{"formula": "Ta2SiO7", "sg": "P21", "xc": "r2SCAN+rVV10", "ρ [g/cc]": 6.79, "E_hull (compound itself excluded from the hull) [meV atom⁻¹]": 74, "cohesive energy [eV per atom]": 7.18}
{"formula": "La2PdS5", "sg": "Pnma, #62", "case": "NM calculation", "xc": "r2SCAN+rVV10", "ρ [g/cc]": 4.89, "cohesive energy [eV per atom]": 5.11}
{"formula": "Ti8AlC4", "sg": "I4/m, #87", "xc": "DFT (r2SCAN)", "ρ [g/cc]": 4.36, "E_hull (compound itself excluded from the hull) [meV atom⁻¹]": 34, "cohesive energy [eV per atom]": 6.25, "electronic DOS g(EF) [per eV per atom]": 0.59}
{"formula": "CrVF8", "sg": "P2, #3", "xc": "r2SCAN+U+rVV10", "ρ [g/cc]": 3.23, "E_hull (compound itself excluded from the hull) [meV atom⁻¹]": 11}
{"formula": "HfTa2O7", "sg": "P21/c, #14", "xc": "r2SCAN+rVV10", "ρ [g/cc]": 9.23, "E_hull (compound itself excluded from the hull) [meV atom⁻¹]": 15, "cohesive energy [eV per atom]": 7.67}
{"formula": "Cr3SnC", "sg": "Pm-3m, #221", "xc": "DFT (r2SCAN)", "ρ [g/cc]": 7.01, "cohesive energy [eV per atom]": 4.21, "electronic DOS g(EF) [per eV per atom]": 0.558}
{"formula": "AlB2O4(OH)", "sg": "P21/c, #14", "xc": "DFT (r2SCAN)", "ρ [g/cc]": 3.28, "E_hull (compound itself excluded from the hull) [meV atom⁻¹]": 42, "cohesive energy [eV per atom]": 6.11}
{"formula": "ZrTi3C2", "sg": "P-3m1, #164", "xc": "DFT (r2SCAN)", "ρ [g/cc]": 4.99, "E_hull (compound itself excluded from the hull) [meV atom⁻¹]": 78, "cohesive energy [eV per atom]": 6.50, "electronic DOS g(EF) [per eV per atom]": 0.55}